Simulation summary

HfZr2N3 (space group Immm), (001) surface, 9.6 Å film by PBEsol → density of states within about 0.2 eV of the Fermi level 0.375 states/eV per atom
ZrTiN2 (space group R-3m), (11-20) surface, 6.3 Å film by PBE → surface energy 2.51 J/m2